First-principles data

According to DFT-r2SCAN, LaTlSeTe (P6̄m2) (-1.6% biaxial strain in the (0001) plane) has an atomic volume of 35 Å3/atom.

According to PET-MAD-S 1.6+D3(BJ) (machine-learned potential), CsTlCu₂F₄ (I222) has an atomic volume of 19 Å3/atom.